DFT (PBE) run on NaIn2CrF6 (Fm-3m, #225) finished: net spin moment = 0.30 μB per atom
HSE06 hybrid DFT run on BaCaMo2O8 (C2/c, #15) finished: net spin moment = 0.00 μB per atom
r2SCAN meta-GGA run on LaICl (C2/m, #12) (remark: the magnetic order is undecided) finished: net spin moment = 0.00 μB per atom
r2SCAN meta-GGA run on CoRh2Ir2 (P4/nmm, #129) finished: net spin moment = 0.00 μB per atom
r2SCAN+D4 run on HClO (Cc, #9) finished: net spin moment = 0.00 μB per atom
r2SCAN meta-GGA run on Mg2Sc3SbO9 (P3, #143) finished: net spin moment = 0.00 μB per atom
r2SCAN+D4 run on P2S2 (P21/m) finished: net spin moment = 0.00 μB per atom
r2SCAN+rVV10 run on HgTlSi5As3 (P3m1) finished: net spin moment = 0.00 μB per atom
r2SCAN+rVV10 run on BaSi3P2Se4 (C2/c) finished: net spin moment = 0.00 μB per atom
HSE06 hybrid DFT run on NaAuS2 (C2/m, #12) finished: net spin moment = 0.00 μB per atom
r2SCAN meta-GGA run on Ce2AlSi3 (Imm2) finished: net spin moment = 0.00 μB per atom
r2SCAN meta-GGA run on SrLa2Se4 (I-42d, #122) finished: net spin moment = 0.00 μB per atom
r2SCANh run on tetragonal BiOI (P4/nmm) finished: net spin moment = 0.00 μB per atom
r2SCAN meta-GGA run on RaF2 (Fm-3m, #225) finished: net spin moment = 0.00 μB per atom
HSE06+D3 run on AuSCl (P2_1/m, #11) finished: net spin moment = 0.00 μB per atom
r2SCAN meta-GGA run on UCuGa (P6_3/mmc, #194) finished: net spin moment = 0.00 μB per atom
r2SCAN meta-GGA run on LaAlSi2 (P-3m1, #164) finished: net spin moment = 0.00 μB per atom
r2SCAN meta-GGA run on Eu2AsI (R-3m) finished: net spin moment = 3.50 μB per atom
LAK run on Na3AlP2 (Ibam, #72) finished: net spin moment = 0.00 μB per atom
r2SCAN+rVV10 run on Ag3AuS2 (R-3m, #166) finished: net spin moment = 0.00 μB per atom
r2SCAN+D4 run on C8H8S3 (P1, #1) finished: net spin moment = 0.00 μB per atom
DFT (PBEsol) run on Mn2CuBe6 (P-3m1) (remark: the magnetic order is undecided) finished: net spin moment = 0.33 μB per atom
r2SCAN meta-GGA run on HfNiB (Pnma, #62) finished: net spin moment = 0.00 μB per atom
r2SCAN meta-GGA run on K3Cu8Se6 (C2/m, #12) finished: net spin moment = 0.00 μB per atom